According to TM, Nb substituting for Ta in TaIrCoAl in P4mm (1 in 8) has a density of states within about 0.4 eV of the Fermi level of 0.621 states/eV per atom.
At the vdW-DF2 level, the neutral point defect C_i in TiVCSi in Pmm2 (supercell size: 32 atoms) (remark: doubtful: the average over energy may be far from the value at the Fermi level itself, and can even change the other way) shows a density of states within about 0.4 eV of the Fermi level of 0.602 states/eV per atom.
According to DFT (r2SCAN), the point defect N_C (site 6 of 6) in Ta2NbSi3C6 in P3m1 (substitution level 1/24) has a density of states within about 0.4 eV of the Fermi level of 0.149 states/eV per atom.
According to r²SCAN+rVV10, Pb substituting for Bi in YZrBi in I4/mmm (1 in 10) has a density of states within about 0.4 eV of the Fermi level of 0.924 states/eV per atom.
According to HISS, Hf4TiC2N3 in Immm has a density of states within about 0.4 eV of the Fermi level of 0.242 states/eV per atom.
At the vdW-DF level, La2Ag3CuAl4 in P-4m2 shows a density of states within about 0.4 eV of the Fermi level of 0.660 states/eV per atom.
At the SOGGA level, Ni2Ge (dinickel germanide) in P-62m shows a density of states within about 0.4 eV of the Fermi level of 0.504 states/eV per atom.
At the TM level, the neutral point defect V_Zr (next to 4 Ag and 8 Zr) in HfZr4Ag in P4/mmm (supercell size: 24 atoms) shows a density of states within about 0.4 eV of the Fermi level of 1.194 states/eV per atom.
At the DFT (r2SCAN) level, the point defect Mo_Ta (next to 12 Co and 4 Ta) in Ta3NbCo8 in P-4m2 (substitution level 1/6) shows a density of states within about 0.4 eV of the Fermi level of 0.992 states/eV per atom, a spin polarisation near the Fermi level of -4.86 %, a net spin moment of the cell of 26.32 μB and a largest spin moment on one atom of 1.586 μB.
According to optPBE-vdW, Sn2GeSi in Ama2 has a density of states within about 0.4 eV of the Fermi level of 0.134 states/eV per atom.
When V2O3 (phase not stated) is measured, the ordered moment is 1.2 μB (for V, antiferromagnetic phase). According to WC, V2O3 (divanadium trioxide) in R-3 has a density of states within about 0.4 eV of the Fermi level of 0.719 states/eV per atom, a spin polarisation near the Fermi level of 20.86 % and a largest spin moment on one atom of 1.176 μB.
At the DFT (r2SCAN) level, In3BiTe4 in I4/mmm shows a density of states within about 0.4 eV of the Fermi level of 0.451 states/eV per atom.
According to optB88-vdW, the point defect Se_N in Z phase (NbCrN) (substitution level 1/8) has a density of states within about 0.4 eV of the Fermi level of 0.453 states/eV per atom.
At the DFT (PBEsol) level, MgPt5Ga in P4/mmm shows a density of states within about 0.4 eV of the Fermi level of 0.766 states/eV per atom.
According to r²SCAN+D3(BJ)-ATM, TiMo2SiC4 in P3m1 has a density of states within about 0.4 eV of the Fermi level of 0.269 states/eV per atom.
At the DFT (PBEsol) level, the point defect Se_N in TaMoN in P4/nmm (doped with 12.5% selenium) shows a density of states within about 0.4 eV of the Fermi level of 0.290 states/eV per atom.